First-principles data

Compound, Space group, System, Functional, Remark, Result
"protolysis of Al(CH3CH(CH3)O)(CH3)2 by CH3OH in the gas phase, giving Al(CH3O)(CH3)2 and CH3CH(CH3)OH", -, -, PW6B95-D3(BJ)//ωB97X-D3(BJ), the same calculation in ωB97M-V missed its lab check on activation energies; the saddle lies below the separated products, ΔH‡(298 K) relative to separated reactants on the singlet surface -61.0 kJ/mol
the reaction MoI4* → MoI3* + I* on Si-terminated tetragonal MoSi2(112) precovered with 7.3 H per nm², -, 1.24 nm² cell, RPBE//rev-vdW-DF2, "the surface itself rearranges; the layer rearranges into a higher form than its reference, and a lower one may exist; it may split as it lands", "E_TS − E_IS, with the adsorbed reactant as initial state 0.17 eV"
(101) α-cristobalite SiO2 bearing 4.9 NH2 groups per nm², -, "etch step (*O)3SiF + HF(g) + HF(g) → (*O)2SiF2 + *OH + HF(g) (HF breaking the Si-O back bond, with a second HF as the proton's relay), simulation cell of 1.63 nm²", HSE06-D3(BJ)//r2SCAN+rVV10 with a ωB97M-V cluster correction, "r2SCAN+rVV10 missed its lab check on barriers; the surface is metastable, as it has a lower form", "barrier height ΔE‡ above the adsorbed pre-reaction complex 1.38 eV; saddle-point energy relative to the separated-reactant asymptote 0.25 eV; backward activation energy E_a,b (adsorbed products as reference) 0.52 eV"
a-GaZnO (Ga:Zn = 1:2), -, "Zn atom (bonded to 4 O at 1.91 to 2.10 Å), quenched structure 6, no defects", HSE06 on r2SCAN geometries, such values missed their lab check; a learned potential made the glass, nuclear quadrupole coupling constant C_Q of ⁶⁷Zn 19.0 MHz
"amorphous multicomponent oxide with In, Ga and Zn cations in a mole ratio of 1:3:6", -, "O atom (bonded to 1 Ga and 3 Zn; 2.93 Å from the defect) at interstitial H (charge -1; as H on metal; nearest metals Zn at 1.7 Å, Zn at 1.8 Å, Zn at 1.9 Å, Zn at 2.4 Å and Ga at 3.1 Å)", r²SCAN, "not checked against measurements; a learned potential made the glass; usually not the lowest form at this charge; includes a lasting rearrangement of the glass; without the cell's charged background, about 0.2 eV higher per unit of positive charge; with the core hole its sign may differ", initial-state contribution to the O 1s binding energy shift from the average over O atoms in the defect-free film -0.20 eV; defect-induced initial-state shift in the O 1s binding energy of the same atom -0.05 eV
"wurtzite Al0.75Sc0.25N:C,O (4.17% C and 4.17% O on an anion-site basis)", -, "zero stress, single Al36Sc12C2N44O2 SQS, homogeneous polarization switching via the nonpolar h-BN-like phase", r²SCAN, not checked against measurements, ferroelectric switching barrier 123.2 meV per formula unit; total energy change on polarization reversal with the dopant configuration frozen 3.9 meV per formula unit; P_s = ΔP/2 along the c axis 110.3 μC/cm2
a-InGaO (In:Ga = 2:1), -, "O atom (neighbours Ga at 1.88 Å (which has 4 O), Ga at 1.91 Å (4 O), In at 2.30 Å (6 O), In at 2.34 Å (6 O); 3.99 Å from the defect) at an O vacancy holding one H (charge +1; as H on metal; the missing O was bonded to 3 In and 1 Ga; nearest metals In at 2.2 Å, In at 2.2 Å, In at 2.2 Å, Ga at 2.3 Å and Ga at 4.0 Å)", HSE06 on r2SCAN geometries, such values missed their lab check; a learned potential made the glass, ¹⁷O quadrupole coupling constant (C_Q) -4.05 MHz; electric field gradient asymmetry parameter 0.22
"SiH3Cl(ads) → SiH2Cl(ads) + H(ads) on Si-terminated RhSi(011), MnP structure with axes b < a < c, at an F precoverage of 10.1 nm⁻²", -, in-plane cell area 1.58 nm², rev-vdW-DF2, this method missed its lab check on clean surfaces' barriers; the layer has a lower arrangement that the search missed; the saddle has no imaginary mode on a rigid slab; the surface itself rearranges; counts from the reactant's rearranged layer; may include a further rebuilding of the surface; the saddle is mainly another motion than the bond's breaking; it binds differently on the clean surface, difference in gas-referenced transition-state energy between the covered and clean surfaces (covered − clean) -0.04 eV
Ir(CH2CHCH2)3 on Ir(211) with 7.7 preadsorbed O atoms per nm², -, in-plane cell area 1.82 nm², r2SCAN+rVV10//rev-vdW-DF2, the same calculation in rev-vdW-DF2 missed its lab check on clean surfaces; it binds differently on the clean surface, coverage-induced change in adsorption energy from the clean surface (positive if weaker) 3.68 eV
initially clean Al(111) surface with Br at a coverage of 4.8 × 10¹⁴ cm⁻², -, "recoil ejection of Br from the surface, 3.912 eV Br recoil perpendicular to and away from the surface, outermost site, 1 Br–Al surface bond, cell area 0.83 nm², 0 K, one run", r2SCAN molecular dynamics, -, "θ of ejected Br3Al (from the normal, on clearing the surface) 32 °; lateral KE of the ejected Br3Al as it comes clear 0.10 eV; internal kinetic energy of Br3Al at the moment of escape 1.54 eV; E_kin of the slab at the instant the ejected Br3Al clears the surface 0.58 eV; maximum atomic displacement in the slab as the Br3Al clears the surface 0.37 Å"
"O vacancy in the near-interface region of the SiO2/4H-SiC stack with polar interfaces, model 3", -, "0.8 Å into a-SiO2 from interface 1, SiO2/4H-SiC(0001) (Si face), 2 Si neighbors", r²SCAN, one site in one model; the same calculation in HSE06 missed its lab check, U_eff (q = +1) -1.55 eV
bare Cu(100) slab, -, "surface Cu atom (bonded to 8 Cu, and to O of the adsorbate; 0.1 Å above the adsorbate-free surface's top heavy atom; one of 4 alike) beside intact adsorbed O2, θ = 0.99 nm⁻²", r2SCAN ΔSCF on r2SCAN+rVV10 geometries, -, "Cu 2p3/2 BE (vs. E_F, one-point calibration to experiment) 932.30 eV; copper 2p3/2 core-electron binding energy shift (ΔCEBE) from the same level in the substrate -0.50 eV; initial-state term of ΔE_B(Cu 2p3/2) relative to the substrate line -0.46 eV; final-state component of the Cu 2p3/2 CLS (referenced to the substrate line) -0.04 eV"
cubic Y2O3, Ia-3, "Y-site Ge, Y site, CN = 6 (O), d_avg = 2.28 Å, M = 0 μB (q = +1), 1 μB (q = 0)", HSE06, "one charge is never the lowest (negative U); the carrier changes its orbital on the way; one vibration describes it poorly; from an extrapolated curve; such barriers missed their lab check, and real ones can be far lower", "electron capture barrier E_b (classical, CCD, initial charge state q = +1) 0.05 eV; Marcus electron-capture barrier, q = +1 0.06 eV"
amorphous Ga-Zn oxide (Ga:Zn = 5:1), -, "O atom (bonded to 3 Ga and 1 Zn; to 2 Ga and 1 Zn without the defect; 3.60 Å from the defect) at interstitial H (charge -1; as a hydroxyl; nearest metals Ga at 2.2 Å, Zn at 2.5 Å, Ga at 2.5 Å, Ga at 2.7 Å and Ga at 3.1 Å)", HSE06 on r2SCAN geometries, "such values missed their lab check; a learned potential made the glass; metals trap two of the electrons; includes a lasting rearrangement of the glass; the sign means little, as η is near 1", ¹⁷O quadrupole coupling constant (C_Q) -1.91 MHz
amorphous Ga-Zn oxide (Ga:Zn = 1:1), -, "O atom (bonded to 1 Ga and 3 Zn at 1.85 to 2.12 Å), defect-free, quenched sample 7", r²SCAN, such values missed their lab check; a learned potential made the glass, ¹⁷O quadrupole coupling constant (C_Q) 3.03 MHz; electric field gradient asymmetry parameter 0.53
aminated (001)-oriented monoclinic HfO2 with surface densities of 3.8 nm⁻² for bridging NH2 and 3.8 nm⁻² for bridging OH, -, "surface Hf atom (bonded to 6 O and N, and to F of the adsorbate; 1.6 Å below the adsorbate-free surface's top heavy atom) beside intact adsorbed MoF6, θ = 0.95 nm⁻²", HSE06 ΔSCF on r2SCAN+rVV10 geometries, "its lab check passed, but had no case like this; the surface is metastable, as it has a lower form; its calibration, in a metal, may not carry over; at best metastable, as a reacted form is lower; less sure for a transition metal in a compound", "Hf 4f7/2 core ionization energy (relative to the vacuum level of the surface with no adsorbate, calibrated using one experimental peak) 21.22 eV"
"(2×1)-reconstructed Si(100) surface with one Si–OH and one Si–H per dimer, all Si–OH on the same side of the row", -, "O atom (in a molecule with no bond to the surface; bonded to C; accepting an H bond from O) of intact adsorbed CF3COOH, θ = 0.85 nm⁻²", r2SCAN ΔSCF on r2SCAN+rVV10 geometries, "not checked against measurements; the surface is metastable, as it has a lower form; at best metastable, as a reacted form is lower", "O 1s CLS in the initial-state approximation, relative to O bonded to C in isolated CF3COOH molecules -0.31 eV"
cubic AlAs, -, "As-site O, charge -1, Cs symmetry, local vibrational mode: the 8th highest of 8, mostly of atoms other than the defect's O, in a phonon gap", r²SCAN, -, fraction of the mode's kinetic energy on a nearby As atom (3rd largest contribution among 3 such atoms) 0.04
extra N atom at an interstitial site near the SiO2/Si3N4 interface, -, "z = 1.2 Å into a-SiO2 (z = 0 at interface 1), nearest bonded atoms 1 N at q = +3 and 3 Si at q = -3, ε_F = ε_VBM of a-Si3N4, μ set by molecular N2", HSE06, one site in one model; the defect moves or rebonds away from this site; not checked against measurements, ΔH_f (q = 0) 2.83 eV
Zr, P63/mmc, Sc dissolved, RPBE on r2SCAN geometries, the same calculation in r2SCAN missed its lab check on differences between solutes, "activation energy for vacancy-mediated diffusion at equilibrium, referenced to the most stable site 2.73 eV"
alpha-Ge, -, "substitutional In impurity next to a substitutional Al impurity, net spin moment: 1 μB for charge -1, 0 μB for charge -2", HISS + one-dimensional multiphonon theory with HSE06 coupling, "the pair isn't bound at some charges; such values missed their lab check badly, and real capture can be far faster", electron capture cross section by direct multiphonon emission at 300 K for the defect in charge state -1 6.4e-18 cm²
the reaction Hf(NH3)(Cp)* → Hf(NH3)* + (Cp)* on Hf/N-terminated HfN(100), -, -, harmonic transition-state theory on RPBE//rev-vdW-DF2, "only an estimate, as no saddle converged", "log10 of the forward rate constant in s⁻¹ at 200 °C -1.9; log10 of the forward rate constant in s⁻¹ at 300 °C 0.7; log10 of the forward rate constant in s⁻¹ at 400 °C 2.6; log10 k_b (s⁻¹ per site, unit coverages) at 300 °C 6.6"
wurtzite AlN, P63mc, "Al-site Si next to N-site S, most stable configuration of each charge state", r²SCAN, the pair may not be bound; not checked against measurements, "trap level E_t − E_v (+1/+2) 3.52 eV; rate of change with pressure of E_T − E_V for the (+2/+1) level 7 meV/GPa; shift per unit pressure of the (+2/+1) trap depth measured from the conduction band edge, E_C − E_T 35 meV/GPa"
gas-phase dissociation Sc(NEtMe)2(OH) → Sc(NEtMe)(OH) + NEtMe, -, -, PBE0-D3(BJ)//ωB97X-D3(BJ), not checked against measurements, dissociation energy at 0 K 3.54 eV